r²SCAN+U gives MgO (magnesium oxide) a G-modulus of 135 GPa and a Young's modulus of 319 GPa. Measurements on MgO (Fm-3m) find a shear modulus of 131 GPa and a Young's modulus of 300 GPa (298 K).

r²SCAN predicts that a dilute Bi impurity in Ta2SiC (P6_3/mmc, No. 194) has an enthalpy of dissolution per Bi atom of 2.48 eV, a bismuth solution energy E_sol at saturation of 2.48 eV and a change in supercell volume due to one Bi atom of 10.3 Å^3.

r²SCAN+rVV10 predicts that LuGaO3 (lutetium gallium oxide) (P6_3cm, No. 185) has a computed bandgap energy of 3.30 eV.

the study of adsorption in HSE06+D4 (starting from r²SCAN's structures) gives the (10-10) facet of Ca5Ni9As7 (calcium nickel arsenide) (P-6, No. 174) a H* adsorption energy ΔE_ads (hybrid DFT, HSE06+D4) of -0.63 eV.

r²SCAN, harmonic gives V5Si3N (P6_3/mcm, No. 193) a lowest zone-center optical phonon frequency from r2SCAN (imaginary modes shown as negative) of 162 1/cm, a highest q = 0 phonon frequency from the analytic part of the r2SCAN dynamical matrix of 721 1/cm, a r2SCAN minimum phonon frequency ω_min over cell-doubling modes (< 0 if imaginary) of 122 1/cm, a r²SCAN minimum phonon frequency (negative if imaginary, otherwise set to 0) of 0 1/cm, a max. phonon freq. (r2SCAN) of 722 1/cm and an average phonon frequency ⟨ω⟩ calculated with r2SCAN of 318 1/cm.

r²SCAN+rVV10 gives LiN3 (lithium nitride) (C2/m, No. 12) a magnetization M of 0.00 μB/atom.

r²SCAN+rVV10 predicts that In2SbSe (I4_1/amd, No. 141) has a Wulff shape elongation of 1, a flatness of the crystal's equilibrium form of 1.17, a percentage of total facet area from the dominant form in the equilibrium morphology of 32 %, a surface energy weighted by Wulff facet area fractions of 0.516 J/m^2, a formation energy of a 5 nm nanoparticle of -0.257 eV/atom and a Wadell sphericity of the Wulff polyhedron of 0.90.

r²SCAN+rVV10 predicts that PbSb2O6-type MnSb2O6 has a formation energy of -1.71 eV/atom.